Calculated properties

When tetragonal TbPd2P2 in I4/mmm, #139 is calculated with a learned potential, at 300 K with vibrations, on a structure that the potential relaxed and DFT didn't, the V(300 K) from an ML potential including phonons is 16.37 Å³ per atom.

When HgCdGeSe4 in I-4 is calculated with HSE06 hybrid DFT, the calculated bandgap is 1.49 eV.

When CaNiIn4 in Cmcm is calculated with r²SCAN, for the best-conducting or the mean polarisation, the lowest plasmon energy for the most conductive or the average polarisation is 11.75 eV.

When rhombohedral MgSnO3 in R3c, #161 is calculated with r2SCAN meta-GGA, the formation energy per atom is -2.31 eV per atom.

We ran r²SCAN+rVV10 on rhombohedral Sb2I3Cl3 in R3, #146 and found that its mass density is 3.96 g/cm³ and its cohesive energy is 2.42 eV per atom.

When Li2Ti3CuBi3 in P63/mcm is calculated with PBEsol, quasi-harmonic to first order, the average linear thermal expansion coefficient at 300 K (PBEsol) is 16.3 10⁻⁶/K, the DFT-PBEsol average linear TEC in the range 300–1000 K is 17.2 10⁻⁶/K, the PBEsol Grüneisen parameter γ at 300 K is 1.72 and the PBEsol thermal pressure coefficient at 300 K is 3.60 MPa/K.

When MgZnTiO4 in Imma is calculated with HSE06 hybrid DFT, the net magnetic moment μ is 0.00 μB/atom.

We ran G0W0@r²SCAN (with r²SCAN's spin-orbit coupling added) on trigonal NaSrSbF6 in P3, #143 and found that its calculated lowest direct energy gap at the G0W0 level including spin–orbit interaction is 8.10 eV and its calculated G₀W₀+SOC gap difference Eg(direct) − Eg(fundamental) is 0.41 eV.

We ran r²SCAN+rVV10 on orthorhombic CsScSn2O6 in Immm, #71 and found that its G-modulus is 29.8 GPa and its elastic modulus is 77.7 GPa.

When 2H-LiTaS2 is calculated with r2SCAN meta-GGA, the maximum eigenvalue of the hole effective-mass tensor is 0.58 mₑ, the splitting between the top two valence bands at the VBM is 1.05 eV, the smallest vertical gap to the next band up among states near the conduction band edge is 0.55 eV, the closest approach in energy of the top valence band to the next lower band around the VBM is 0.72 eV, the splitting between the spin-up and spin-down conduction band minima is 0.00 eV and the abs(Ev↑ − Ev↓) is 0.00 eV.

When monoclinic NaBeSnF7 in P21/c, #14 is calculated with r²SCAN+rVV10, the mean atomic volume is 16.3 Å³ per atom.

We ran r²SCAN+rVV10 on monoclinic Ag2BeCl6 in C2, #5 and found that its mass density is 3.72 g/cm³, its cohesive energy is 2.91 eV per atom and its total DOS at the Fermi energy is 0.197 per eV per atom.